First-principles data

| compound | space group | theory | result |
|---|---|---|---|
| PdSrO2 | Cmme, #67 | r2SCAN meta-GGA | 4d orbital population per Pd atom (occupied states) 8.6; centre of gravity of the occupied Pd 4d states with respect to the Fermi energy -2.64 eV; 2p orbital population per O atom (occupied states) 5.1; centre of gravity of the occupied O 2p states with respect to the Fermi energy -3.18 eV |
| Ta2LaO5N | P1, #1 | r2SCAN meta-GGA | 2p orbital population per O atom (occupied states) 4.9; band center ε_2p − E_VBM of occupied O states -3.45 eV; 2p orbital population per N atom (occupied states) 4.1; band center ε_2p − E_VBM of occupied N states -1.61 eV |
| TlCdLa | P63/mmc, #194 | r2SCAN meta-GGA | 5d orbital population per La atom (occupied states) 2.2; centre of gravity of the occupied La 5d states with respect to the Fermi energy -1.84 eV; 4f orbital population per La atom (occupied states) 0.1; centre of gravity of the occupied La 4f states with respect to the Fermi energy -1.21 eV; 4d orbital population per Cd atom (occupied states) 9.9; centre of gravity of the occupied Cd 4d states with respect to the Fermi energy -9.14 eV |
| ZnPd2Y6 | Immm, #71 | r2SCAN meta-GGA | 4d orbital population per Y atom (occupied states) 2.1; centre of gravity of the occupied Y 4d states with respect to the Fermi energy -1.44 eV; 4d orbital population per Pd atom (occupied states) 9.3; centre of gravity of the occupied Pd 4d states with respect to the Fermi energy -3.72 eV; 3d orbital population per Zn atom (occupied states) 9.9; centre of gravity of the occupied Zn 3d states with respect to the Fermi energy -6.90 eV |
| In8PdSc2 | P4/mmm, #123 | r2SCAN meta-GGA | 5p orbital population per In atom (occupied states) 2.1; centre of gravity of the occupied In 5p states with respect to the Fermi energy -3.59 eV |
| Dy2LaCs3Se6 | C2/m, #12 | r2SCAN+rVV10 | 4p orbital population per Se atom (occupied states) 4.9; band center ε_4p − E_VBM of occupied Se states -1.32 eV |
| PdNdSb | P63/mmc, #194 | r2SCAN meta-GGA | 5d orbital population per Nd atom (occupied states) 2.1; centre of gravity of the occupied Nd 5d states with respect to the Fermi energy -2.90 eV; 4d orbital population per Pd atom (occupied states) 9.4; centre of gravity of the occupied Pd 4d states with respect to the Fermi energy -3.47 eV; 5s orbital population per Sb atom (occupied states) 1.5; centre of gravity of the occupied Sb 5s states with respect to the Fermi energy -10.24 eV |
| YInTeS | R3m | r2SCAN+rVV10 | 5p orbital population per Te atom (occupied states) 4.5; band center ε_5p − E_VBM of occupied Te states -2.97 eV; 3p orbital population per S atom (occupied states) 4.7; band center ε_3p − E_VBM of occupied S states -3.45 eV |
| SnMn5O8 | P1, #1 | r2SCAN+U | 2p orbital population per O atom (occupied states) 5.1; band center ε_2p − E_VBM of occupied O states -4.50 eV |
| SnAu2Sr2 | C2/c, #15 | r2SCAN meta-GGA | 5d orbital population per Au atom (occupied states) 9.8; centre of gravity of the occupied Au 5d states with respect to the Fermi energy -4.80 eV; 5s orbital population per Sn atom (occupied states) 1.7; centre of gravity of the occupied Sn 5s states with respect to the Fermi energy -7.33 eV; 5p orbital population per Sn atom (occupied states) 3.8; centre of gravity of the occupied Sn 5p states with respect to the Fermi energy -2.22 eV |
| CuPdY2 | P4/mmm, #123 | r2SCAN meta-GGA | 4d orbital population per Y atom (occupied states) 2.1; centre of gravity of the occupied Y 4d states with respect to the Fermi energy -2.17 eV; 4d orbital population per Pd atom (occupied states) 9.3; centre of gravity of the occupied Pd 4d states with respect to the Fermi energy -3.41 eV; 3d orbital population per Cu atom (occupied states) 9.7; centre of gravity of the occupied Cu 3d states with respect to the Fermi energy -3.14 eV |
| Al2La3Si2 | C2/m, #12 | r2SCAN meta-GGA | 3p orbital population per Si atom (occupied states) 2.8; centre of gravity of the occupied Si 3p states with respect to the Fermi energy -2.53 eV |
| IrNiVTa | Pmmm, #47 | r2SCAN meta-GGA | 5d orbital population per Ta atom (occupied states) 4.1; centre of gravity of the occupied Ta 5d states with respect to the Fermi energy -3.03 eV; 3d orbital population per V atom (occupied states) 3.9; centre of gravity of the occupied V 3d states with respect to the Fermi energy -1.98 eV; 3d orbital population per Ni atom (occupied states) 8.8; centre of gravity of the occupied Ni 3d states with respect to the Fermi energy -2.25 eV |
| AuRh2Pu | P4/mmm, #123 | r2SCAN meta-GGA | 6d orbital population per Pu atom (occupied states) 2.8; centre of gravity of the occupied Pu 6d states with respect to the Fermi energy -3.23 eV; 5f orbital population per Pu atom (occupied states) 5.1; centre of gravity of the occupied Pu 5f states with respect to the Fermi energy -1.54 eV; 4d orbital population per Rh atom (occupied states) 8.3; centre of gravity of the occupied Rh 4d states with respect to the Fermi energy -2.13 eV |
| Pd8La2B | Amm2, #38 | r2SCAN meta-GGA | 2p orbital population per B atom (occupied states) 2.3; centre of gravity of the occupied B 2p states with respect to the Fermi energy -3.82 eV |
| AlCa2 | C2/m, #12 | r2SCAN meta-GGA | 3p orbital population per Al atom (occupied states) 3.2; centre of gravity of the occupied Al 3p states with respect to the Fermi energy -1.60 eV |
| GaInTi4N2 | P-6m2, #187 | r2SCAN meta-GGA | 3d orbital population per Ti atom (occupied states) 2.7; centre of gravity of the occupied Ti 3d states with respect to the Fermi energy -2.57 eV; 5s orbital population per In atom (occupied states) 1.1; centre of gravity of the occupied In 5s states with respect to the Fermi energy -6.05 eV; 5p orbital population per In atom (occupied states) 2.3; centre of gravity of the occupied In 5p states with respect to the Fermi energy -3.42 eV |
| Sr5RaSe6 | C2/m, #12 | r2SCAN+rVV10 | 4p orbital population per Se atom (occupied states) 5.5; band center ε_4p − E_VBM of occupied Se states -1.09 eV |
| La2CaO2 | I4/mmm, #139 | r2SCAN+rVV10 | 5d orbital population per La atom (occupied states) 1.5; centre of gravity of the occupied La 5d states with respect to the Fermi energy -3.88 eV; 4f orbital population per La atom (occupied states) 0.2; centre of gravity of the occupied La 4f states with respect to the Fermi energy -4.26 eV; 2p orbital population per O atom (occupied states) 4.7; centre of gravity of the occupied O 2p states with respect to the Fermi energy -5.31 eV |
| Zn2Pt2NiCoTi2 | P-4m2, #115 | r2SCAN meta-GGA | 3d orbital population per Ti atom (occupied states) 3.0; centre of gravity of the occupied Ti 3d states with respect to the Fermi energy -2.62 eV; 3d orbital population per Co atom (occupied states) 7.9; centre of gravity of the occupied Co 3d states with respect to the Fermi energy -2.32 eV; 3d orbital population per Ni atom (occupied states) 8.9; centre of gravity of the occupied Ni 3d states with respect to the Fermi energy -1.91 eV |
| C6H5IO | P212121 | r2SCAN+rVV10 | 2p orbital population per C atom (occupied states) 2.8; band center ε_2p − E_VBM of occupied C states -4.69 eV; 1s orbital population per H atom (occupied states) 0.6; band center ε_1s − E_VBM of occupied H states -6.11 eV; 2p orbital population per O atom (occupied states) 4.7; band center ε_2p − E_VBM of occupied O states -5.40 eV |
| BaAg2InTe4 | I-42m | r2SCAN+rVV10 | 5p orbital population per In atom (occupied states) 1.8; 5s orbital population per Te atom (occupied states) 1.8; centre of gravity of the occupied Te 5s states with respect to the Fermi energy -10.85 eV; 5p orbital population per Te atom (occupied states) 4.7; centre of gravity of the occupied Te 5p states with respect to the Fermi energy -2.26 eV |
| CdN2H6Cl2 | C2/m, #12 | r2SCAN+rVV10 | 4d orbital population per Cd atom (occupied states) 10; band center ε_4d − E_VBM of occupied Cd states -6.33 eV; 2p orbital population per N atom (occupied states) 4.4; band center ε_2p − E_VBM of occupied N states -4.94 eV; 1s orbital population per H atom (occupied states) 0.4; band center ε_1s − E_VBM of occupied H states -6.16 eV |
| ScZr2Au | P4mm | r2SCAN meta-GGA | 3d orbital population per Sc atom (occupied states) 1.8; centre of gravity of the occupied Sc 3d states with respect to the Fermi energy -1.57 eV; 4d orbital population per Zr atom (occupied states) 3.1; centre of gravity of the occupied Zr 4d states with respect to the Fermi energy -1.35 eV; 5d orbital population per Au atom (occupied states) 9.6; centre of gravity of the occupied Au 5d states with respect to the Fermi energy -5.23 eV |